Calculated properties

- Au8S in F-43m, cubic: LDA (remark: doubtful: it includes the strain energy of another functional's geometry) energy difference ΔE with respect to the Immm phase 75.39 meV/atom